First-principles data

Calculations on H migration by the interstitial mechanism in fcc Ir (Fm-3m) (path: the lowest for long-range travel) with DFT (PBEsol) (remark: this method missed its lab check) yield a lowest principal value of the saddle's elastic dipole less the ground state's orientation average (positive if it expands the crystal) of -1.1 eV, a middle principal value of the saddle's elastic dipole less the ground state's orientation average (positive if it expands the crystal) of 4.6 eV and a highest principal value of the saddle's elastic dipole less the ground state's orientation average (positive if it expands the crystal) of 4.6 eV.
Calculations on the Ge–vacancy pair moving on the Si sublattice in 4H-SiC (path: the lowest for long-range travel, charge 0) with hybrid DFT (HSE06) (remark: a rival form or path lies close; the pair may not be bound; the supercell may bias an open shell's anisotropy; not checked against measurements) yield a lowest principal value of the saddle's elastic dipole less the ground state's orientation average (positive if it expands the crystal) of 5.1 eV, a middle principal value of the saddle's elastic dipole less the ground state's orientation average (positive if it expands the crystal) of 9.3 eV and a highest principal value of the saddle's elastic dipole less the ground state's orientation average (positive if it expands the crystal) of 32.4 eV.